Calculated properties

Formula	Symmetry	Theory	Result
tetragonal Cu3InSb2 (copper indium antimonide)	I4/mmm, #139	TM	mean atomic volume 18.7 Å³ per atom
TiW3	Fm-3m	PET-OMAD-S (machine-learned potential)	polycrystalline longitudinal sound velocity 4.573 km/s; polycrystalline shear wave velocity 2.098 km/s; elastic Debye temperature θ_D 282.1 K